Q: What does r²SCAN give for LaTa7O19 (space group P-6c2)?
A: The calculated band gap is 3.68 eV.

Q: What does r²SCAN with HSE06 band edges give for Al on Zn's site in Zn2Te3O8 (space group C2/c) (in the growth that favours it most) (remark: further charges may be stable)?
A: The formation energy with Fermi level in mid gap is 0.38 eV.

Task: estimate the HSE result for the $\mathrm{V_{O}}$–$\mathrm{Y_{Zr}}$ pair in ordered Hf$_{0.5}$Zr$_{0.5}$O$_{2}$ (space group Pc) (alloy with ordered site occupancy).
Answer: transition level above valence band (-1/-3) 5.28 eV and transition level below conduction band (-1/-3) 0.31 eV

Q: What does r²SCAN with HSE06 band edges give for $\mathrm{H_{i}}$ in beta-FeSi$_{2}$ (optimal growth conditions for forming the defect)?
A: The formation energy with Fermi level at valence band top (charge +1) is 0.38 eV, the formation energy with Fermi level at valence band top (charge 0) is 1.88 eV and the formation energy with Fermi level at valence band top (charge -1) is 3.65 eV.

Task: estimate the r²SCAN with HSE06 band edges result for $\mathrm{C_{O}}$ in PrLiO$_{2}$ (space group P2$_{1}$/c) (4e (0.41, 0.24, 0.98), under optimal growth conditions for forming this defect) (remark: further charges may be stable).
Answer: formation energy with Fermi level in mid gap 3.12 eV

Task: estimate the HSE result for ZnCdTeSe (010) (space group Cc) (ZnSe termination above CdTe, from the bulk band edges).
Answer: ionization potential 5.90 eV

Task: estimate the r²SCAN with HSE06 band edges result for Cl on F's site in CaF2 (space group Fm-3m).
Answer: zero phonon line (electron capture at charge +1) 7.79 eV, relaxation energy (electron capture at charge +1) 2.10 eV, mean phonon energy (electron capture at charge +1) 44 meV, lower bound on the Huang Rhys factor (electron capture at charge +1) 48.0, classical barrier to nonradiative capture (electron capture at charge +1) 3.87 eV and emission peak if radiative (electron capture at charge +1) 5.70 eV

Task: estimate the r²SCAN+rVV10 result for MnPS$_{4}$ (space group C2/m).
Answer: exfoliation energy 19.8 meV/Å², exfoliation energy 63 meV/atom, layer states at Fermi level 0.13 per eV per atom, layer band overlap 0.23 eV and layer work function 5.22 eV

Q: What does r²SCAN+rVV10 with HSE06 band edges give for $\mathrm{S_{i}}$ in ordered SnTe$_{0.5}$S$_{1.5}$ (space group C2/m) (optimal growth conditions for forming the defect) (remark: further charges may be stable)?
A: The formation energy with Fermi level in mid gap is 0.92 eV.

Q: What does r²SCAN+rVV10 give for the (110) surface of Pu(IO3)4 (space group P42/n) (ending in O over I2O2)?
A: The moment within spheres of topmost atoms (Pu) is 3.59 μB.

Task: estimate the r²SCAN+rVV10 result for BiNd (111) (space group Fm$\bar{3}$m) (a half layer of Nd termination above Bi).
Answer: work function 2.22 eV

Task: estimate the r²SCAN with HSE06 band edges result for $\mathrm{V_{Ag}}$ in AgBaSeF (space group P4/nmm) (optimal growth conditions for forming the defect).
Answer: formation energy with Fermi level at valence band top (charge 0) 0.88 eV and formation energy with Fermi level at valence band top (charge -1) 0.95 eV

Q: What does r²SCAN+rVV10 with HSE06 band edges give for $\mathrm{S_{Hg}}$ in ordered Mg$_{0.25}$Hg$_{0.75}$S (space group P$\bar{4}$3m) (optimal growth conditions for forming the defect)?
A: The formation energy with Fermi level at valence band top (charge +4) is 0.73 eV, the formation energy with Fermi level at valence band top (charge +3) is 0.60 eV, the formation energy with Fermi level at valence band top (charge +2) is 0.69 eV, the formation energy with Fermi level at valence band top (charge +1) is 1.08 eV, the formation energy with Fermi level at valence band top (charge 0) is 1.78 eV and the formation energy with Fermi level at valence band top (charge -1) is 3.03 eV.

Task: estimate the HSE result for the $\mathrm{S_{O}}$–$\mathrm{Ge_{Ga}}$ pair in beta-Ga$_{2}$O$_{3}$ (space group C2/m).
Answer: binding energy (positive if they attract) (Fermi level at mid-gap) -0.15 eV, binding energy (positive if they attract) (Fermi level at the conduction band's bottom) -0.15 eV and binding energy (positive if they attract) (between neutral defects) -0.15 eV

Task: estimate the r²SCAN+rVV10 with HSE06 band edges result for $\mathrm{Ca_{Ag}}$ in AgCaSbTe$_{3}$ (space group P2$_{1}$/m) (optimal growth conditions for forming the defect) (remark: further charges may be stable).
Answer: formation energy with Fermi level at valence band top (charge +1) 0.93 eV and formation energy with Fermi level at valence band top (charge -1) 3.47 eV

Q: What does DD-RSH-CAM give for $\mathrm{Fe_{Zn}}$ in BaZnBO$_{3}$F (space group P$\bar{6}$)?
A: The transition level above valence band (+1/0) is 4.54 eV and the transition level below conduction band (+1/0) is 3.21 eV.

Task: estimate the r²SCAN result for vacancy-mediated lanthanum diffusion on the aluminum sublattice in corundum Al$_{2}$O$_{3}$ (space group R$\bar{3}$c) (q = -3) (remark: The lowest form has the vacancy as far from the guest as the definition allows, so they may repel, and be kept together only by the definition).
Answer: migration barrier (in all three dimensions) 2.70 eV and top of the highest hop in which the guest moves 2.49 eV

Task: estimate the r²SCAN with HSE06 band edges result for $\mathrm{O_{N}}$ in Ba$_{4}$B$_{2}$ON$_{4}$ (space group Cmce) (optimal growth conditions for forming the defect).
Answer: formation energy with Fermi level at valence band top (charge +1) -1.62 eV and formation energy with Fermi level at valence band top (charge -1) 4.87 eV

Q: What does HSE give for the random-alloy phase of AlGaP (Al content 63.1%) (space group F$\bar{4}$3m)?
A: The gaps to the conduction edge at other points (near k = (0.85, 0, 0)) is 2.37 eV.

Task: estimate the r²SCAN+rVV10 result for NiS$_{2}$ (space group P2$_{1}$/c).
Answer: nearest neighbours (S–S) 2.11 Å and nearest neighbours (Ni–S) 2.18 Å

Q: What does r²SCAN give for Ir$_{3}$Nb (110) (space group Pm$\bar{3}$m) (NbIr termination above 2 Ir)?
A: The work function is 3.84 eV.

Q: What does r²SCAN give for AlCs$_{3}$Ge$_{2}$O$_{7}$ (110) (space group C2/c) (a half layer of Cs$_{4}$O$_{2}$ termination above Ge)?
A: The outer atoms move out from slab middle (O) is 0.02 Å.

Task: estimate the PBE0 result for the $\mathrm{O_{N}}$–$\mathrm{Al_{Si}}$ pair in β-Si$_{3}$N$_{4}$ (remark: the host may rearrange around Al_Si–O_N(-2)).
Answer: transition level above valence band (0/-2) 5.12 eV

Task: estimate the HSE result for $\mathrm{Cu_{Si}}$ in 3C-SiC (space group F$\bar{4}$3m).
Answer: transition level above valence band (0/-1) 1.42 eV, transition level below conduction band (0/-1) 0.81 eV, transition level above valence band (-1/-2) 1.98 eV and transition level below conduction band (-1/-2) 0.25 eV